Calculated properties

| Compound | Space group | System | Theory | Remark | Result |
|---|---|---|---|---|---|
| CuIrO$_{4}$ | I4$_{1}$md, #109 | - | GGA-PBEsol | - | density of states within about 0.4 eV of the Fermi energy 0.597 states/eV per atom; G$_{VRH}$ 64.31 GPa; E$_{VRH}$ 175.2 GPa; single-crystal elastic constant C11 410.7 GPa; single-crystal elastic constant C12 63.63 GPa; single-crystal elastic constant C13 151.8 GPa |
| Zr$_{4}$ScN | P$\bar{1}$, #2 | - | HSE12s | - | density of states within about 0.4 eV of the Fermi energy 0.687 states/eV per atom |
| Ir3Ga2Al | P4/mmm | Si substituting for Ga, 1 in 8 | HSE | doubtful: the average over energy may be far from the value at the Fermi level itself, and can even change the other way | density of states within about 0.4 eV of the Fermi energy 0.213 states/eV per atom |
| AuRh$_{3}$La$_{2}$Sb$_{4}$ | P$\bar{4}$m2, #115 | Rh$_{Sb}$ (q = 0) defect (site 3 of 3), 30-atom supercell | vdW-DF2 | - | density of states within about 0.4 eV of the Fermi energy 0.619 states/eV per atom |
| L12 AuCu3 | Pm-3m | Sc substituting for Cu, 1 in 24 | GGA-PBEsol | - | density of states within about 0.4 eV of the Fermi energy 0.312 states/eV per atom |
| Co3TeO6 | R3 | Li substituting for Co (site 3 of 3), 1 in 12 | r²SCAN | not the ground state | density of states within about 0.4 eV of the Fermi energy 0.406 states/eV per atom; spin polarization near the Fermi level -75.46 %; net magnetic moment of the simulation cell (spin only) 34 Bohr magnetons; largest on-site spin moment 2.747 Bohr magnetons |
| Au$_{2}$Mg$_{2}$Ca | I4/mmm, #139 | Cd$_{Mg}$ defect, 1 out of 10 | GGA-PBEsol | - | density of states within about 0.4 eV of the Fermi energy 0.437 states/eV per atom |
| delta′-NbN | P63/mmc | Ba substituting for Nb, 1 in 24 | GGA-PBEsol | - | density of states within about 0.4 eV of the Fermi energy 0.253 states/eV per atom |